First-principles data

We ran optB88-vdW on Se3SiZn (Cm, No. 8) (at 1.5 GPa) and found that its orientationally averaged effective hole mass (harmonic average) is 0.504 m_e.

When Bi4Se3Te3 (Pm) (+1% biaxial strain in the (001) plane) is calculated with PBE+D3(BJ), the a-axis lattice constant is 11.93 Å, the unit-cell parameter b is 4.274 Å, the cell parameter along the c axis is 12.08 Å, the crystal density is 7.850 g/cm^3, the ⟨d_NN⟩ is 2.891 Å and the min. Te–1NN distance is 2.947 Å.